Calculated properties

formula  space group  case  functional  ballistic conductance per area (across the (001) plane) [×10¹⁵ S/m²]  ballistic conductance per area (across the (100) plane) [×10¹⁵ S/m²]  ballistic conductance per area (across the (110) plane) [×10¹⁵ S/m²]  ballistic conductance per area (across the (101) plane) [×10¹⁵ S/m²]  ballistic conductance per area (across the (111) plane) [×10¹⁵ S/m²]
Ti$_2$Ga$_3$  P4/m  r2SCAN-optimized geometry  r2SCAN + spin-orbit coupling  0.394  0.506  0.507  0.454  0.469